Computed values

α-GaN, (Al(Ga) + Si(Ga)) complex, charge +1, Cs symmetry, local vibrational mode: the 6th highest of 9 found about its light atoms, in a phonon gap by r²SCAN (remark: its lab check passed, but had no case like this; further local modes may be missing) => ²⁸Si→³⁰Si isotope shift of the harmonic frequency for the defect's Si atom -2.9 cm^-1
α-Al2O3, (C(Al) + La(Al)) complex, charge -1, C1 symmetry, local vibrational mode: the 2nd highest of 2, an asymmetric O-C-O stretch by r²SCAN (remark: its lab check passed, but had no case like this) => ¹²C→¹³C isotope shift of the harmonic frequency for the defect's C atom -21.6 cm^-1